r2SCAN gives BaSr3Zn2 (space group C2/m) a volume of 43 A^3/atom. r2SCAN+rVV10 gives K3Ho3NpS8 (space group R-3m) an ab-plane effective electron mass of 2.9 m_0. r2SCAN+rVV10 gives BiSr₂GeSe₅ (space group Cmc2₁, No. 36) a DOS at the Fermi level of 0.046 per eV per atom. r2SCAN gives Au₃Y (space group Pm-3n, No. 223) an ε_1 at 633 nm of 0.67 and an imaginary part of the dielectric function at 633 nm of 22. r2SCAN+U gives CoMgCuF₆ (space group C2/c, No. 15) an average volume of copper atoms by Bader partitioning of 9.1 Å^3, an average volume of magnesium atoms by Bader partitioning of 4.4 Å^3, an average volume of cobalt atoms by Bader partitioning of 9.1 Å^3 and an average volume of fluorine atoms by Bader partitioning of 12.9 Å^3. r2SCAN gives Ag₃YLa (space group Cmcm, No. 63) a number of electrons in occupied 4d states per Ag atom of 9.8 and a silver 4d band centre (filled states only, Fermi level at zero) of -5.16 eV. r2SCAN+U predicts that CrZnP₂O₇ (space group P-1, No. 2) has an elastic constant C11 of 183 GPa, an elastic constant C12 of 113 GPa, an elastic constant C13 of 101 GPa, an elastic constant C22 of 275 GPa, an elastic constant C23 of 75.3 GPa and an elastic constant C33 of 154 GPa. r2SCAN gives Th2Fe2Sn2C (space group C2/m) a volume of 21 A^3/atom. r2SCAN gives SnP₂ (space group Cmmm, No. 65) a distance between nearest phosphorus atoms of 2.15 Å and a shortest Sn–P bond length of 2.84 Å. r2SCAN+U gives CoPO4 (space group P21) a net magnetization of 0.0 μB per atom. HSE06 gives Ag2MnSnTe4 (space group I-42m) a calculated direct gap E_g^dir of 0.77 eV. r2SCAN gives Zn₄Pt₁₅Fe (space group P4/mmm, No. 123) a shortest Fe–Pt bond length of 2.73 Å, a distance between nearest platinum atoms of 2.73 Å and a shortest Pt–Zn bond length of 2.74 Å. r2SCAN+rVV10 predicts that K3Sb2 (space group C2/c) has a color coordinate L* of 49, a color coordinate a* of 1, a b* value of -12 and a CIE 1976 a,b chroma of 12. r2SCAN+rVV10 gives GdS₂Br₂ (space group P-1, No. 2) an effective hole mass along a direction tilted 25° from the c axis of 21 m_0, an effective hole mass along a direction tilted 26° from the normal to the b–c plane of 32 m_0 and an effective mass of holes at 25° to the b-axis of 44 m_0. r2SCAN gives Li2Hg2TeO6 (space group C2/m) a V_zz(Li) of 0.132 ×10²¹ V/m², a Li-site field-gradient asymmetry parameter of 0.02, a size of the Li NMR quadrupolar coupling C_Q of 0.128 MHz, a highest ν_NQR(Li) of 0.064 MHz, a V_zz(Te) of -22.7 ×10²¹ V/m² and a Te-site field-gradient asymmetry parameter of 0.03. r2SCAN+rVV10 gives PdHgRbCl₅ (space group C2/c, No. 15) a mean net atomic charge of Rb from Bader analysis of 0.87 e, a mean net atomic charge of Hg from Bader analysis of 0.85 e, a mean net atomic charge of Pd from Bader analysis of 0.75 e and a mean net atomic charge of Cl from Bader analysis of -0.49 e. r2SCAN gives La2Zn3GaGe4 (space group P-4m2) a plasma energy of 5.01 eV, a Fermi velocity v_F (rms) of 7.74 ×10⁵ m/s, a ρ·λ of 17.6 ×10⁻¹⁶ Ω m², a smallest intraband plasma frequency of 1.87 eV, a largest principal value of ω_p of 6.00 eV and a resistivity × MFP along the best axis of 12.8 ×10⁻¹⁶ Ω m². r2SCAN gives VNi₃Se₂S₂ (space group Cmm2, No. 35) a ΔH_f of -0.6 eV/atom. r2SCAN predicts that InNb₃Ta (space group C2/m, No. 12) has a DOS at the Fermi level of 0.99 per eV per atom. r2SCAN predicts that Al₃Ga₄Y₂ (space group Cmce, No. 64) has a color coordinate L* of 84, a color coordinate a* of 1, a b* value of 1 and a CIE 1976 a,b chroma of 1. r2SCAN gives MnGa2Al6 (space group P-62m) a magnetic moment on the manganese atom of 2.82 Bohr magnetons. r2SCAN predicts that Pt₆RhCo₅ (space group Immm, No. 71) has a J_s of 0.97 T and a spin polarisation P(E_F) of -31 %. r2SCAN predicts that Sc2RuZn (space group Fm-3m) has an Im ε_inter at ħω = 3 eV of 11 and an Im ε_inter at ħω = 5 eV of 7.6. r2SCAN predicts that InZnY (space group P-6m2, No. 187) has an average interband contribution to Im(ε) in the 800–2500 nm range of 20. r2SCAN predicts that Zn₄Pt₁₅Pd (space group P4/mmm, No. 123) has an average volume of palladium atoms by Bader partitioning of 13.5 Å^3, an average volume of platinum atoms by Bader partitioning of 16.3 Å^3 and an average volume of zinc atoms by Bader partitioning of 9.7 Å^3. r2SCAN predicts that Al₂Pd₉Te (space group P4/mmm, No. 123) has an ε_1 at 633 nm of -4.8 and an imaginary part of the dielectric function at 633 nm of 31. r2SCAN gives WPd8 (space group I4/mmm) an Im ε_inter at ħω = 3 eV of 17 and an Im ε_inter at ħω = 5 eV of 5.3. r2SCAN predicts that B2 CuY has a volume-normalized absorption cross section of a small nanosphere in water (400–700 nm) of 30 μm²/μm³ and a volume-normalized absorption cross section of a small nanosphere in water (700–1350 nm) of 6.0 μm²/μm³. r2SCAN gives Na₃TeO₃F₃ (space group R3, No. 146) a number of electrons in occupied 5s states per Te atom of 0.7, an occupied Te 5s band center relative to the valence band maximum of -8.86 eV, a number of electrons in occupied 5p states per Te atom of 1.2, an occupied Te 5p band center relative to the valence band maximum of -4.59 eV, a number of electrons in occupied 2p states per O atom of 5.1 and an occupied O 2p band center relative to the valence band maximum of -1.09 eV. r2SCAN predicts that BaAu2In5 (space group C2/m) has an ε_1 at 633 nm of -16 and an imaginary part of the dielectric function at 633 nm of 27. r2SCAN predicts that HfCrNaS₄ (space group P2/m, No. 10) has a volume of 22 A^3/atom. r2SCAN+rVV10 predicts that SrIBr2 (space group C2/m) has an electron effective mass m* of 8.30 m_0.